Simulation summary

Zr$_2$TiHfO$_8$ (No. 121), neutral hafnium on the zirconium site (Hf$_{\mathrm{Zr}}$), relative to the pure elements, supercell of 48 atoms by r2SCAN+rVV10 => energy of formation -0.1 eV
IrO2 (Pa-3), (001) surface, 12.2 Å film by GGA-PBEsol => near-Fermi-level density of states (DOS, window half-width ≈ 0.2 eV) 0.755 states/eV per atom
omega-tungsten diboride, neutral boron vacancy (V$_{\mathrm{B}}$) (site 2 of 3), 48-atom supercell, B-rich conditions by GGA-PBE => energy of formation -0.5 eV
Zn$_2$CdS$_3$ (No. 119), (100) slab, slab thickness = 7.9 Å by PBE+U => ionisation energy 6.1 eV